Calculated properties

SiGe (F-43m) with Cd on 6.25% of the Si sites (1.5×10²¹ cm⁻³), ordered alloy, periodic array of neutral dopants, at the undoped r2SCAN lattice by DFT-r2SCAN (remark: the same calculation in HSE06 missed its lab check) => effect of spin-orbit interaction on the optical effective mass m*<sub>opt</sub> (pure host, rigid bands, equal hole count) 3 %
perovskite KNbO3, (110) film at 0% biaxial strain, space group R3m by r²SCAN+rVV10 (remark: not checked against measurements; one mode may be slightly unstable) => relative contribution of O orbitals to the VB edge 1, fractional contribution of niobium to the conduction band edge 0.83, fractional contribution of oxygen to the conduction band edge 0.15
an extra Sn atom in amorphous Ta2O5, charge +2, mean over cells by HSE06 on r²SCAN geometries (remark: not checked against measurements; a learned potential made the glass) => E<sub>m</sub> for migration 10 Å away from the lowest-energy site 2.79 eV
pristine Mo(110), band of the antisymmetric deformation of CH3 bonded to three Mo (mixed with the umbrella of CH3 bonded to three Mo; the lower in wavenumber of 2 such; one mode per cell) at the reacting site after the step AlMe2(OiPr) → AlMe(OiPr)* + Me*, 1.1 nm² per periodic cell by DFT-PBEsol (remark: not checked against measurements; the product may have lower forms) => surface-normal component of the infrared intensity per cell 11 km/mol
reaction Ni(CH2CHCH2)(Cp)* → Ni(CH2CHCH)(Cp)* + H* on Ni/Si-terminated NiSi(111) precovered with 7.8 Ni per nm², slab cell with a surface area of 1.16 nm² by harmonic transition-state theory on rev-vdW-DF2 (remark: this method missed its lab check on clean surfaces' barriers; the barrier may be far too high, as the path may not begin at the reactant's lowest pose; may be too fast, as any rise to the separated fragments isn't counted) => log10 of the fraction of gas-phase collisions with the surface that lead to reaction at 300 °C 0.0
CH<sub>3</sub> on Cp-precovered Ir(111) (1.9 Cp/nm²), slab cell with a surface area of 1.61 nm² by optB88-vdW//rev-vdW-DF2 (remark: the same calculation in rev-vdW-DF2 missed its lab check on clean surfaces; the layer has a lower arrangement that the search missed; the clean surface's cell may differ in width) => change in adsorbate binding energy from the clean surface (positive = weakened, negative = strengthened) 0.06 eV
TS1 (InCl<sub>2</sub>(H<sub>2</sub>O)-OIn(OH)<sub>2</sub>(H<sub>2</sub>O) + H<sub>3</sub>PO<sub>4</sub>, In–O cleavage, In<sub>2</sub>O<sub>3</sub> cluster model, aq.), 3 further explicit waters, etchant at 1 mol/L, a path on which the metal first binds the new group; at this point: In-O forms and H transfer by B3LYP-D4/C-PCM => d(In–O) for the bond to the leaving group 2.116 Å, magnitude of the imaginary frequency ν‡ 41 cm⁻¹, internuclear distance of the nascent In–O bond 3.229 Å, entering group–reaction centre–leaving group angle 70 deg
In<sub>0.5</sub>Ga<sub>0.5</sub>P(001)(2×2)-H, band of the antisymmetric deformation of CH3 bonded to Zn (2 modes per cell) at the reacting site after the step Zn(CH3)2(g) + H* → ZnCH3* + CH4(g) (at a surface P atom; with one H on each dimer), 1.3 nm² per periodic cell by rev-vdW-DF2 (remark: not checked against measurements; the product may have lower forms) => surface-normal component of the infrared intensity per cell 0.1 km/mol
gaseous Mo(vtms)(CO)4⁺, doublet, cation of: tetracarbonyl(vinyltrimethylsilane)molybdenum by ωB97X-D3(BJ) (remark: a structure keeps a stray imaginary mode) => q<sub>Hirshfeld</sub>(Mo) 0.39 e, Hirshfeld charge on the vinyltrimethylsilane ligand 0.35 e, lowest net charge of one carbonyl ligand from Hirshfeld population analysis 0.05 e, max. signed Hirshfeld charge on one CO ligand 0.10 e, spin population (Hirshfeld) of the molybdenum atom 0.71, Hirshfeld spin population on the vinyltrimethylsilane ligand 0.06
a bilayer of MoSiGeN4 (N-Si-N-Mo-N-Ge-N from the bottom) on WSi2N4 in AbBcBbA CbBaBbC stacking, sites lettered from the bottom, anions in capitals, strained to a common lattice by r²SCAN+rVV10 (remark: not checked against measurements) => VBM at Γ relative to the vacuum level above -5.710 eV, VBM weight on layer 1 from the bottom 97 %, VBM weight on layer 2 from the bottom 3 %, conduction band edge at K with respect to the vacuum level above the slab -4.264 eV, fraction of the CBM state localized on layer 1 from the bottom 0.00 %, fraction of the CBM state localized on layer 2 from the bottom 100 %
ordered Mg<sub>0.75</sub>Cd<sub>0.25</sub>Te (P-43m), Ge<sub>Cd</sub>, ordered phase of the alloy by r²SCAN+rVV10 with HSE06 band edges (remark: such peaks were too low in GaN) => free-to-bound emission peak (radiative electron capture, initial q = +1) 1.38 eV
hydroxylated wurtzite ZnO(0001), with 5.6 bridging OH per nm², reaction OH* + H2S → SH* + H2O (surface group's replacement), 1.08 nm² cell by HSE06-D3(BJ)//r²SCAN+rVV10 (remark: not checked against measurements; a barrierless path may exist; a higher saddle may lie on the way; the polar slab has an unscreened field; the product isn't quite the equation's; the saddle covers only a later part of the step) => activation barrier relative to the start of the reaction pathway 0.40 eV, TS energy vs. separated reactants -1.55 eV
amorphous indium gallium zinc oxide with an atomic ratio of In:Ga:Zn = 3:2:1, O atom (bonded to 2 In and 2 Ga; 2.61 Å from the defect) at an O vacancy (charge 0; the missing O was bonded to 2 In, 1 Ga and 1 Zn; nearest metals In at 1.7 Å, Ga at 1.8 Å, Zn at 2.2 Å, In at 2.4 Å and In at 3.4 Å) by DFT-r2SCAN (remark: not checked against measurements; a learned potential made the glass; with the core hole its sign may differ) => initial-state O 1s core-level binding energy shift relative to the O average in the defect-free film 0.12 eV, initial-state contribution to the O 1s binding energy shift, referenced to the same atom with no defect present 0.27 eV
amorphous HfAl<sub>2</sub>O<sub>5</sub> with one added Ni atom, q = +3, ensemble mean over amorphous models, lowest-energy site in each by DFT-r2SCAN (remark: this method missed its lab check; a learned potential made the glass) => shortest interatomic distance from Ni 1.83 Å
antiferrodistortive TiSrO<sub>3</sub>, Hg<sub>Ti</sub>, total spin moment of 1 μB in the +1 charge state and 0 μB in the 0 charge state, with a metastable structure in the +1 charge state by HISS (remark: one charge is never the lowest (negative U); depends on the cell's size; may include a distortion of the host itself; this method missed its lab check) => (+1/0) thermodynamic transition level above the valence band edge 1.43 eV, donor ionization energy (+1/0) 2.62 eV
the gas-phase silylation RuF5 + SiHCl3 → Ru(SiCl3)F4 + HF by PBE0-D3(BJ)//ωB97X-D3(BJ) (remark: not checked against measurements; a far lower saddle may exist) => activation enthalpy ΔH‡ at 298 K (quartet pathway, relative to isolated reactants) 57.2 kJ mol⁻¹